Calculated properties

## intermetallic Ta4V5 (No. 139), cell parameters taken from Ta4Nb5
DFT (PBEsol) results
theoretical VBM–CBM gap: 0.00 eV

## intermetallic Ni4Cu3Zn (No. 139), (100) biaxial strain, ε = -2.4%
WC results
remark: doubtful: the average over energy may be far from the value at the Fermi level itself, and can even change the other way
electronic density of states near the Fermi level (within about 0.2 eV): 1.162 states/eV per atom

## Pb3CdSSe3 (P4mm), -1% biaxial strain in the (001) plane
vdW-DF2 results
cell volume per atom: 30.1 Å³ per atom

## TaMoCo5Ni (P4/mmm)
DFT (r2SCAN) results
cell volume per atom: 11.6 Å³ per atom

## ordered Au2Zn0.5Cd0.5O4 (No. 216)
v2-sregTM results
remark: doubtful: the cells may be in different spin or electronic states, so their differences needn't come from the stated change
electronic density of states near the Fermi level (within about 0.4 eV): 0.859 states/eV per atom

## ordered LaCuAs0.75P0.25 (No. 44), at 1.5 GPa
mTASK results
electronic density of states near the Fermi level (within about 0.4 eV): 0.514 states/eV per atom

## Au2InBS4 (I-4)
DFT (PBEsol) results
cell volume per atom: 19.5 Å³ per atom

## C7H4Cl2O (No. 4)
r²SCAN+D3(BJ) results
remark: doubtful
direction-averaged hole mass m_h (harmonic mean): 2.597 m0